First-principles data

Cu₂HfSe₃ (No. 12) by r2SCAN with spin–orbit coupling (remark: The undoped crystal's own electrons and holes change the coefficient by 10 μV/K or more up to 10¹⁸ per cm³ at 600 K and up to 10¹⁹ at 900 K, and the second set's often at heavier doping and lower temperature too. Those values, of which some even have their sign reversed, hang on the gap, and on giving electrons and holes the same relaxation time. r2SCAN usually makes a gap too narrow) -> intrinsic Seebeck coefficient along the direction of highest electrical conductivity at 300 K 72 μV/K, undoped Seebeck coefficient along the second-best conducting direction at 300 K -560 μV/K